First-principles data

gas-phase reaction Ag(OEt) → AgH + MeCHO; transition-state theory on ωB97M(2)//PBE0-D3(BJ) (remark: not checked against measurements); base-10 logarithm of the high-pressure limiting rate constant (in s⁻¹) at 200 °C 0.9; base-10 logarithm of the high-pressure limiting rate constant (in s⁻¹) at 300 °C 3.1; base-10 logarithm of the high-pressure limiting rate constant (in s⁻¹) at 400 °C 4.7
rutile TiO2 with 2 In for Ti and 2 Sb for Ti in 8 formula units, lowest arrangement found, stress-free, space group Cmmm; LDA (remark: not checked against measurements); calculated electronic band gap 1.7 eV
bare Mo(110), reaction [C5H7O2]* + Ru(tmm)(CO)3 → [C5H7O2]Ru(tmm)(CO)2* + CO (Ru(tmm)(CO)3 = tricarbonyl(trimethylenemethane)ruthenium) at a full inhibitor layer of acetylacetone (enol) (bound by Hacac → C5H7O2* + ½ H2; 3.3 per nm²), 1.54 nm² cell; optB88-vdW//r2SCAN+rVV10 (remark: not checked against measurements); adsorbed-product state energy with respect to the isolated reactants 2.05 eV; reaction energy including product desorption, relative to the separated reactants 2.09 eV
non-crystalline In–Ga–Zn oxide with [In]:[Ga]:[Zn] = 1:3:2, Ga atom (bonded to 5 O at 1.84 to 2.08 Å) (the higher in coupling of 2 such), pristine structure from quench run 3; HSE06 on r2SCAN geometries (remark: such values missed their lab check; a learned potential made the glass); ⁷¹Ga quadrupole coupling constant (C_Q) -10.2 MHz
gas-phase dissociation Al(CH2tBu)Cl2 → Al(CH2tBu)Cl + Cl; B2GP-PLYP-D3(BJ)//ωB97X-D3(BJ) (remark: not checked against measurements); bond dissociation energy D_0 5.02 eV
4L-MoS₂ (AbA/CaC/AcA/CaC), stacking written from the bottom layer up, anion sites capitalized; r2SCAN+rVV10; perpendicular separation of neighbouring atomic planes across the gap between layers 1 and 2 from the bottom 3.098 Å; perpendicular separation of neighbouring atomic planes across the gap between layers 2 and 3 from the bottom 3.110 Å; perpendicular separation of neighbouring atomic planes across the gap between layers 3 and 4 from the bottom 3.117 Å
loss of one H atom from adsorbed CH₂C(CH)OH to the Cu(111) surface, leaving CH₂C(CH)O* and H*; rev-vdW-DF2 (remark: not checked against measurements); reaction energy relative to isolated adsorbed species, without coadsorbate interactions 0.42 eV
amorphous InGaZnO4, Ga atom (bonded to 4 O; 2.30 Å from the defect) at an O vacancy holding two H (charge +2; as one H on metal and a hydroxyl; the missing O was bonded to 3 In; nearest metals In at 2.0 Å, In at 2.1 Å, In at 2.3 Å, Zn at 3.1 Å and In at 3.2 Å); r²SCAN (remark: not checked against measurements; a learned potential made the glass; without the cell's charged background, about 0.2 eV higher per unit of positive charge; with the core hole its sign may differ); initial-state contribution to the Ga 1s binding energy shift from the average over Ga atoms in the defect-free film 0.20 eV; defect-induced initial-state shift in the Ga 1s binding energy of the same atom 0.32 eV
clean InP(001)-2×4 with mixed dimers, reaction GaCl3(g) → GaCl2* + Cl* (dissociative adsorption; GaCl2 goes to the P atom and Cl to the In atom) at the two atoms of one dimer (bare In and bare P), 2.77 nm² cell; ωB97M-V//r2SCAN+rVV10 (remark: not checked against measurements); energy of adsorption before reaction, with negative values for bound states -2.12 eV; reaction energy relative to the separated reactants -1.74 eV
methylated amorphous SiO2 (a model of SiOCH), with 2.8 Si-CH3 and 1.4 OH per nm², inhibitor layer of octylphosphonic acid (bound by OctPO3H2 + OH* → PC8H18O3* + H2O), 1.45 nm² cell; ωB97M-V//r2SCAN+rVV10 (remark: r2SCAN+rVV10 missed its lab check on layers' densities and losses; another form might fill its gaps; one patch of a glass that a learned potential made; the slab may have a lower form); maximum coverage before sites run out or added molecules gain over 0.7 eV less than the first 0.7 molecules per nm²
the gas-phase ion-pair formation e⁻ + GeEtCl2 → GeEtCl⁺ + Cl⁻ + e⁻; ωB97M-V//ωB97X-D3(BJ) (remark: not checked against measurements); minimum energy thermochemically required for the reaction at 0 K 7.52 eV
gas-phase reaction Sb(iBu)Cl2 → SbCl2 + iBu; PBE0-D3(BJ); bond dissociation energy at 298 K (as an enthalpy) 233.6 kJ/mol; ΔS of reaction at T = 298 K and p = 1 bar 188 J/(mol K)